At the r2SCAN + SOC level, SrAu2Si2 (I4/mmm) (at the r2SCAN equilibrium geometry) shows a ballistic-limit conductance per cross-sectional area, current crossing the (001) plane of 0.543 ×10¹⁵ S/m², a ballistic-limit conductance per cross-sectional area, current crossing the (100) plane of 0.504 ×10¹⁵ S/m², a ballistic-limit conductance per cross-sectional area, current crossing the (110) plane of 0.486 ×10¹⁵ S/m², a ballistic-limit conductance per cross-sectional area, current crossing the (101) plane of 0.508 ×10¹⁵ S/m² and a ballistic-limit conductance per cross-sectional area, current crossing the (111) plane of 0.490 ×10¹⁵ S/m².

At the LAK level, HfNi2Si2 (I4/mmm) (remark: not checked against measurements) shows a ballistic-limit conductance per cross-sectional area, current crossing the (001) plane of 0.905 ×10¹⁵ S/m², a ballistic-limit conductance per cross-sectional area, current crossing the (100) plane of 0.685 ×10¹⁵ S/m², a ballistic-limit conductance per cross-sectional area, current crossing the (110) plane of 0.651 ×10¹⁵ S/m², a ballistic-limit conductance per cross-sectional area, current crossing the (101) plane of 0.730 ×10¹⁵ S/m², a ballistic-limit conductance per cross-sectional area, current crossing the (111) plane of 0.664 ×10¹⁵ S/m² and an orientation-averaged ballistic conductance per unit area of 0.761 ×10¹⁵ S/m².